rev-vdW-DF2//r2SCAN+rVV10 predicts that the reaction O-H* + HfCl4 → O-HfCl3* + HCl (first ligand exchange) on chlorinated α-Al2O3(0001), 5.1 Cl (terminal) and 5.1 OH (bridging) per square nanometre (1.37 nm² cell) (remark: not checked against measurements) has an adsorption energy prior to reaction (negative values indicate binding) of -0.29 eV, a final-state energy with the by-product desorbed, referenced to the isolated reactants of 1.32 eV, an energy of reaction ΔE_r at the most favourable site studied (reactants and products both separated) of 0.91 eV and an energy of the adsorbed products relative to the separated reactants, prior to desorption of 1.58 eV. HSE06-D3(BJ)//r2SCAN+rVV10 with a ωB97M-V cluster correction gives the etch step (*O)3Si(CH3) + Cl(g) → (*O)3Si(CH2•) + HCl(g) (Cl• taking H) on hydroxylated α-cristobalite SiO2(101) (4.9 OH/nm², single silanols) (1.63 nm² cell) (remark: not checked against measurements; without the halogen atom's spin-orbit coupling) a pre-reaction adsorption energy (negative = favorable) of -0.08 eV and a ΣE(isolated products) − ΣE(isolated reactants) of 0.10 eV. rev-vdW-DF2//r2SCAN+rVV10 predicts that the etch step (*Ge)2(*GeH)GeCl + H2O(g) → (*Ge)2GeCl(OH) + *GeH2 (H2O breaking the Ge-Ge dimer bond) on Ge(100)-(2×1), with one H on each dimer atom (1.28 nm² cell) (remark: not checked against measurements) has a pre-reaction adsorption energy (negative = favorable) of -0.29 eV and a reaction energy from separated reactants to product of 0.00 eV. r2SCAN+rVV10 gives the etch step (*N)2(*NH)SiCl + H2O(g) → (*N)2SiCl(OH)···*NH2 (H2O adding across the Si-N back bond (to *NH)) on β-Si3N4(0001) slab covered with 6.0 Cl/nm² and 6.0 NH/nm² (1.50 nm² cell) (remark: not checked against measurements) a pre-reaction adsorption energy (negative = favorable) of -0.17 eV and a ΔE_r for the best of the sites examined (separated reactants to product) of 1.42 eV. RPBE//r2SCAN+rVV10 gives the etch step H2O2(g) → H2O (near the surface, with no covalent bond to it) + O (on the site's own Si and its neighbour Si), with the surface's Si-Si (the named bond) parted (the first reaction of H2O2 near the Si-Si chain bond of (*Si)(*SiH)Si(OH)2; once the site has reacted with 1 H2O) on slab of Si(110) whose top-layer atoms are each capped with one H (1.25 nm² cell) (remark: not checked against measurements) a pre-reaction adsorption energy (negative = favorable) of -0.18 eV and a reaction energy from separated reactants to product of -4.58 eV. RPBE//r2SCAN+rVV10 predicts that the ligand transfer F* + SiFCl3 → Cl* + SiF2Cl2, which hands Cl to a top Hf atom (originally bonded to 5 F and 3 O) on F-terminated m-HfO2(-111) (18.3 F nm⁻²) (1.31 nm² cell) (remark: not checked against measurements; the starting site has a lower form; the surface is metastable, as it has a lower form) has a pre-reaction adsorption energy, negative for a bound state of 0.51 eV, a ΔE_rxn (separated reactants → adsorbed products, before desorption) of 1.29 eV and an overall reaction energy for the lowest-energy surface structure found, separated reactants to separated products of 0.09 eV.